Simulation summary

DFT-r2SCAN predicts that CaRuIrP2 in P3221 has an electric field gradient (EFG) Vzz at iridium nuclei of 7.11 ×10²¹ V/m², a ηQ(Ir) of 0.12, an abs(CQ) for Ir of 140 MHz and a maximum iridium nuclear quadrupole resonance (NQR) frequency of 70.4 MHz.
DFT-r2SCAN predicts that ZnAuMg2 in P4/mmm has an electric field gradient (EFG) Vzz at gold nuclei of -3.31 ×10²¹ V/m² and a ηQ(Au) of 0.08.
DFT-r2SCAN predicts that IrRu5W2 in Amm2 has an electric field gradient (EFG) Vzz at iridium nuclei of -8.32 ×10²¹ V/m², a ηQ(Ir) of 0.14, an abs(CQ) for Ir of 164 MHz and a maximum iridium nuclear quadrupole resonance (NQR) frequency of 82.4 MHz.
DFT-r2SCAN predicts that Al3Pt2Y in P6/mmm has an electric field gradient (EFG) Vzz at platinum nuclei of -12.7 ×10²¹ V/m² and a ηQ(Pt) of 0.40.
DFT-r2SCAN predicts that AlPtNd in Pnma has an electric field gradient (EFG) Vzz at platinum nuclei of 32.5 ×10²¹ V/m², a ηQ(Pt) of 0.26 and a ηQ(Al) of 0.08.
DFT-r2SCAN predicts that InAu2Pd5 in I4/mmm has an electric field gradient (EFG) Vzz at gold nuclei of 0.74 ×10²¹ V/m², a ηQ(Au) of 0.00, an abs(CQ) for Au of 9.83 MHz and a maximum gold nuclear quadrupole resonance (NQR) frequency of 4.92 MHz.
DFT-r2SCAN gives AuAg2Sc3 in P4/mmm an electric field gradient (EFG) Vzz at gold nuclei of -6.38 ×10²¹ V/m², a ηQ(Au) of 0.00, an abs(CQ) for Au of 84.3 MHz and a maximum gold nuclear quadrupole resonance (NQR) frequency of 42.2 MHz.
DFT-r2SCAN predicts that PdIr2Ti in P4/mmm has an electric field gradient (EFG) Vzz at iridium nuclei of 8.50 ×10²¹ V/m² and a ηQ(Ir) of 0.44.
DFT-r2SCAN predicts that La7Ir3 in P63mc has an electric field gradient (EFG) Vzz at iridium nuclei of -23.9 ×10²¹ V/m², a ηQ(Ir) of 0.89, an abs(CQ) for Ir of 471 MHz and a maximum iridium nuclear quadrupole resonance (NQR) frequency of 265 MHz.
DFT-r2SCAN gives HfPtAu2 in Pmmn an electric field gradient (EFG) Vzz at platinum nuclei of -16.2 ×10²¹ V/m² and a ηQ(Pt) of 0.71.
DFT-r2SCAN predicts that AuAgLa6 in I4/mmm has an electric field gradient (EFG) Vzz at silver nuclei of -5.93 ×10²¹ V/m², an electric field gradient (EFG) Vzz at gold nuclei of -10.2 ×10²¹ V/m², a ηQ(Au) of 0.00, an abs(CQ) for Au of 136 MHz and a maximum gold nuclear quadrupole resonance (NQR) frequency of 67.8 MHz.
DFT-r2SCAN predicts that AuPdF5 in P-1 has an electric field gradient (EFG) Vzz at gold nuclei of -17.6 ×10²¹ V/m², a ηQ(Au) of 0.10, an abs(CQ) for Au of 233 MHz and a maximum gold nuclear quadrupole resonance (NQR) frequency of 117 MHz.
r2SCAN+U gives rhombohedral double perovskite OsCrSr2O6 an electric field gradient (EFG) Vzz at osmium nuclei of 0.68 ×10²¹ V/m², a ηQ(Os) of 0.00, an abs(CQ) for Os of 14.2 MHz and a maximum osmium nuclear quadrupole resonance (NQR) frequency of 7.12 MHz.
DFT-r2SCAN gives PtIr2Rh in Pmm2 an electric field gradient (EFG) Vzz at rhodium nuclei of 0.06 ×10²¹ V/m², a ηQ(Rh) of 0.48, an electric field gradient (EFG) Vzz at platinum nuclei of 2.06 ×10²¹ V/m² and a ηQ(Pt) of 0.06.
DFT-r2SCAN gives Zn7AuPt2 in P3m1 an electric field gradient (EFG) Vzz at gold nuclei of 14.1 ×10²¹ V/m², a ηQ(Au) of 0.00, an abs(CQ) for Au of 187 MHz and a maximum gold nuclear quadrupole resonance (NQR) frequency of 93.5 MHz.
DFT-r2SCAN predicts that IrRu4Nb4 in I4/mmm has an electric field gradient (EFG) Vzz at iridium nuclei of -8.22 ×10²¹ V/m², a ηQ(Ir) of 0.00, an abs(CQ) for Ir of 162 MHz and a maximum iridium nuclear quadrupole resonance (NQR) frequency of 81.1 MHz.
DFT-r2SCAN predicts that PtNi4La in Cmmm has an electric field gradient (EFG) Vzz at platinum nuclei of -32.3 ×10²¹ V/m² and a ηQ(Pt) of 0.71.
DFT-r2SCAN gives Hg3AsS4Cl in P63mc an electric field gradient (EFG) Vzz at mercury nuclei of 40.9 ×10²¹ V/m², a ηQ(Hg) of 0.36, an abs(CQ) for Hg of 383 MHz and a maximum mercury nuclear quadrupole resonance (NQR) frequency of 195 MHz.
DFT-r2SCAN predicts that AuBa4Si22 in Ama2 has an electric field gradient (EFG) Vzz at gold nuclei of -2.73 ×10²¹ V/m², a ηQ(Au) of 0.12, an abs(CQ) for Au of 36.1 MHz and a maximum gold nuclear quadrupole resonance (NQR) frequency of 18.1 MHz.
DFT-r2SCAN gives SrIrPdGe2 in I-4m2 an electric field gradient (EFG) Vzz at iridium nuclei of -10.5 ×10²¹ V/m² and a ηQ(Ir) of 0.00.
DFT-r2SCAN gives PtRh2LaB in P4/mmm an electric field gradient (EFG) Vzz at platinum nuclei of -23.2 ×10²¹ V/m², a ηQ(Pt) of 0.00, an electric field gradient (EFG) Vzz at boron nuclei of -0.10 ×10²¹ V/m², an abs(CQ) for B of 0.095 MHz and a maximum boron nuclear quadrupole resonance (NQR) frequency of 0.048 MHz.
DFT-r2SCAN gives GaAgAu2 in P4/mmm an electric field gradient (EFG) Vzz at gold nuclei of -9.59 ×10²¹ V/m², a ηQ(Au) of 0.16, an abs(CQ) for Au of 127 MHz and a maximum gold nuclear quadrupole resonance (NQR) frequency of 63.7 MHz.
DFT-r2SCAN gives Sn2AuNi2Sb2 in R-3m an electric field gradient (EFG) Vzz at gold nuclei of -16.4 ×10²¹ V/m² and a ηQ(Au) of 0.00.
DFT-r2SCAN predicts that Co2Pt in C2/m has an electric field gradient (EFG) Vzz at platinum nuclei of -6.51 ×10²¹ V/m² and a ηQ(Pt) of 0.45.